DFT results

Compound	Case	Method	Remark	Result
Ru(0001) with a quarter monolayer of atomic oxygen adsorbed at hcp hollows in a (2×2) arrangement	N atom (in C6H18N3Sn; bonded to 2 C and Sn; N-C 1.45 Å, N-Sn 2.06 Å) of reacted Sn(NMe2)4 (split into C6H18N3Sn (on Ru) and C2H6N (on Ru)), θ = 0.99 nm⁻²	RPBE ΔSCF on r²SCAN+rVV10 geometries	its lab check passed, but had no case like this; other products may be lower	core-level N 1s binding energy (from the Fermi level, calibrated to one measured line) 397.63 eV
bare Ir(111)	N atom (bonded to 2 C and Ta; N-C 1.45 to 1.47 Å, N-Ta 2.06 Å) of intact adsorbed Ta(NMe2)5, coverage 0.98 per nm²	RPBE ΔSCF on r²SCAN+rVV10 geometries	its lab check passed, but had no case like this; partly dissociated, with a bond stretched by over 18%	core-level N 1s binding energy (from the Fermi level, calibrated to one measured line) 397.76 eV
GaN(0001) with 0.75 ML NH2 and 0.25 ML NH3 together capping every top Ga atom	surface N atom (bonded to 2 H and Ga; accepting 2 H bonds from N, donating 2 H bonds to N; level with the surface's top heavy atom; one of 9 alike)	HSE06 ΔSCF on r²SCAN+rVV10 geometries	its lab check passed, but had no case like this; the slab has an unscreened polarization field	core-level N 1s binding energy (from the vacuum level, calibrated to one measured line) 401.88 eV
AlN(10-10), with one NH2 on each top Al and one H on each top N	surface N atom (bonded to 3 Al, and to Al of the adsorbate; 1.8 Å below the adsorbate-free surface's top heavy atom) beside the adsorbed product of the step N-H* + AlBr3 → N-AlBr2* + HBr, coverage 1.08 per nm²	PBEsol ΔSCF on r²SCAN+rVV10 geometries	its lab check passed, but had no case like this; the product may have lower forms	core-level N 1s binding energy (from the vacuum level of the adsorbate-free surface, calibrated to one measured line) 400.85 eV; core-level N 1s binding-energy shift (relative to the substrate's own line) -0.09 eV
a-Si3N4 with 4.3 NH2 sites and 4.3 NH sites per nm² of surface	surface N atom (bonded to 3 Si; 3.0 Å below the surface's top heavy atom; one of 11 alike)	HSE06 ΔSCF on r²SCAN+rVV10 geometries	its lab check passed, but had no case like this; one small patch, and a learned potential made the glass; the surface is metastable, as it has a lower form	core-level N 1s binding energy (from the vacuum level, calibrated to one measured line) 401.18 eV; core-level N 1s binding-energy shift (relative to the substrate's own line) 0.10 eV
α-cristobalite SiO2 (101) with a trimethylsiloxy grafting density of 2.4 nm⁻² and a surface OH density of 2.4 nm⁻²	N atom (in a molecule with no bond to the surface; bonded to 2 C; accepting an H bond from O) of intact adsorbed pyridine, θ = 0.61 nm⁻²	r²SCAN ΔSCF on r²SCAN+rVV10 geometries	its lab check passed, but had no case like this; one of several forms of this termination	core-level N 1s binding energy (from the vacuum level of the adsorbate-free surface, calibrated to one measured line) 404.48 eV
clean α-Al2O3(0001) surface	N atom (bonded to 2 C and Zr, and to Al of the surface; one of 3 alike) of intact adsorbed Zr(NMe2)4, θ = 0.73 nm⁻²	PBEsol ΔSCF on r²SCAN+rVV10 geometries	its lab check passed, but had no case like this	core-level N 1s binding energy (from the vacuum level of the adsorbate-free surface, calibrated to one measured line) 403.81 eV
bare Rh(111) surface	N atom (bonded to 2 C and Zr) of intact adsorbed Zr(NMe2)4, θ = 1.01 nm⁻²	RPBE ΔSCF on r²SCAN+rVV10 geometries	its lab check passed, but had no case like this; the hole is probably overscreened in this small cell; a charge-transfer final state, so the main line may lie higher	core-level N 1s binding energy (from the Fermi level, calibrated to one measured line) 397.81 eV
SiO2 (nitrided) on SiC (4H polytype, (11-20) plane)	N atom (bonded to 3 Si at 1.73 to 1.88 Å; 1.9 Å from the defect's centre; 0.9 Å into the 4H-SiC from the interface) at a Si dangling bond (backed by two C and one N) (charge -1; 0.4 Å into the 4H-SiC from the interface) in a stack	HSE06 ΔSCF	atoms' shifts narrowly missed their lab check; one small model of the interface	core-level N 1s binding energy (from the valence band maximum of 4H-SiC, calibrated to one measured line) 394.83 eV
(OH + H)/Si(100)-(2×1) (one pair per dimer, all OH on one side of the row)	N atom (bonded to 2 C and Zr; accepting an H bond from O; one of 4 alike) of intact adsorbed Zr(NMe2)4, θ = 0.85 nm⁻²	PBEsol ΔSCF on r²SCAN+rVV10 geometries	its lab check passed, but had no case like this; at best metastable, as a reacted form is lower	core-level N 1s binding energy (from the vacuum level of the adsorbate-free surface, calibrated to one measured line) 402.21 eV
bare amorphous InGaZnO4	N atom (in C8H24N4Ta; bonded to 2 C and Ta; N-C 1.45 to 1.46 Å, N-Ta 2.00 Å; one of 2 alike) of the adsorbed product of the step Ta(NMe2)5 → Ta(NMe2)4* + NMe2*, coverage 0.86 per nm²	HSE06 ΔSCF on r²SCAN+rVV10 geometries	its lab check passed, but had no case like this; one small patch, and a learned potential made the glass; the product may have lower forms	core-level N 1s binding energy (from the vacuum level of the adsorbate-free surface, calibrated to one measured line) 404.03 eV
nitrided SiO2 on Si0.75Ge0.25(110) strained to Si	N atom (bonded to 1 H at 1.01 Å and 2 Si at 1.69 to 1.71 Å; 0.3 Å into the amorphous SiO2 from the interface) in a stack	PBEsol ΔSCF on HSE06 geometries	atoms' shifts narrowly missed their lab check; one small model of the interface	core-level N 1s binding energy (from the valence band maximum of Si0.75Ge0.25, calibrated to one measured line) 397.54 eV
bare W(110)	N atom (in C8H23N4Ti; bonded to 2 C and Ti) of reacted Ti(NMe2)4 (split into C8H23N4Ti (on W) and H (on W)), coverage 0.88 per nm²	PBEsol ΔSCF on r²SCAN+rVV10 geometries	its lab check passed, but had no case like this; other products may be lower; the hole is probably overscreened in this small cell; a charge-transfer final state, so the main line may lie higher	core-level N 1s binding energy (from the Fermi level, calibrated to one measured line) 398.36 eV
pristine RuAl (110) facet	N atom (bonded to 2 C and Si, and to Ru of the surface; one of 2 alike) of intact adsorbed SiH2(NMe2)2, θ = 1.00 nm⁻²	r²SCAN ΔSCF on r²SCAN+rVV10 geometries	its lab check passed, but had no case like this; at best metastable, as a reacted form is lower	core-level N 1s binding energy (from the Fermi level, calibrated to one measured line) 398.23 eV
bare Mo(110) surface	N atom (in C6H6N; bonded to H and C, and to 2 Mo of the surface) of the adsorbed product of the step aniline → NHPh* + H* (aniline dissociates at a bond to H), θ = 0.89 nm⁻²	RPBE ΔSCF on r²SCAN+rVV10 geometries	its lab check passed, but had no case like this; the product may have lower forms	core-level N 1s binding energy (from the Fermi level, calibrated to one measured line) 398.50 eV
pristine TiN (100) facet	surface N atom (bonded to 5 Ti, and to Hf of the adsorbate; 0.2 Å above the adsorbate-free surface's top heavy atom) beside intact adsorbed HfBr4, θ = 0.86 nm⁻²	RPBE ΔSCF on r²SCAN+rVV10 geometries	its lab check passed, but had no case like this	core-level N 1s binding energy (from the Fermi level, calibrated to one measured line) 397.67 eV; core-level N 1s binding-energy shift (relative to the substrate's own line) 0.45 eV